La$_{26}$As$_{13}$Te$_{11}$Br$_{2}$ (space group P1), short dopant–dopant distance
functional: LDA
remark: doubtful: it includes the strain energy of another functional's geometry
binding energy E$_{b}$ of the defect pair (negative for attraction): 0.068 eV

In$_{15}$Ga$_{9}$Te$_{12}$As$_{2}$Se$_{10}$ (space group Cm), pair in the far arrangement
functional: MACE-MPA-0 (machine-learned potential)
remark: doubtful: it includes the strain energy of another functional's geometry
binding energy E$_{b}$ of the defect pair (negative for attraction): 0.025 eV

Zr$_{5}$ScNbRh$_{5}$ (space group P1), pair in the far arrangement
functional: HSEsol
remark: doubtful: it includes the strain energy of another functional's geometry
binding energy E$_{b}$ of the defect pair (negative for attraction): -0.125 eV

Ir6Cu6Al11Ga (space group P1), middle pair
functional: HISS
remark: doubtful: it includes the strain energy of another functional's geometry
binding energy E$_{b}$ of the defect pair (negative for attraction): -0.168 eV